formula  symmetry  system  method  result
orthorhombic Cu5K2Te5  Cmcm, #63  face: (0 1 0)  r2SCAN+rVV10  (010) surface energy (lowest-energy termination) 0.25 J m⁻²
orthorhombic CaTiO3  Pnma  face: (0 1 0)  DFT (r2SCAN)  (010) surface energy (lowest-energy termination) 1.18 J m⁻²
post-perovskite CaO3Rh  -  face: (0 1 0)  DFT (r2SCAN)  (010) surface energy (lowest-energy termination) 1.43 J m⁻²; Φ_(010) (most stable termination) 3.59 eV
NbMnB3  Cmcm  face: (0 1 0)  DFT (PBEsol)  (010) surface energy (lowest-energy termination) 3.05 J m⁻²; Φ_(010) (most stable termination) 4.57 eV
monoclinic C5Y8  C2/m, #12  face: (0 1 0)  DFT (r2SCAN)  (010) surface energy (lowest-energy termination) 1.22 J m⁻²